Calculated properties

Within rev-vdW-DF2, the band of the Si-H stretch of SiH2 bonded to Cl and Si (2 modes per cell) at the reacting site before the step SiH2Cl* → SiH* + HCl(g) (at two bonded surface atoms (Si-SiH2Cl and Si-H)) on Si(110) with adsorbed H covering the rest of the surface (computational cell 1.3 nm² in area) is found to have an avg. bond length (stretching bonds) of 1.493 Å.